Formula, System, Functional, Remark, Carbon-13 contact hyperfine coupling [MHz], "Dipolar part of the ¹³C hyperfine interaction, (A∥ − A_iso)/2 [MHz]", Voronoi spin population of the atom [electrons]
4H-silicon carbide, "beryllium atom occupying a silicon lattice site paired with a magnesium atom occupying a silicon lattice site, 4H polytype, charge -1, spin 1/2, on the hexagonal site of Si and the hexagonal site of Si, about C1 symmetry, nucleus: C with 4 Si at 1.88 to 1.91 Å, 2.89 Å from the atom with the most spin", DD-PBE0 on HSE06 geometries, may be spin-contaminated, 12.6, 9.81, 0.084
cubic diamond (carbon), "substitutional nitrogen dopant paired with a substitutional sulfur dopant, charge 0, spin 1/2, about Cs symmetry, nucleus: C with 3 C at 1.50 to 1.54 Å and 1 S at 1.68 Å, 1.68 Å from the atom with the most spin, mean of 2 alike", PBEsol on HSE06 geometries, this charge is never the stable one, 52.6, 2.65, 0.037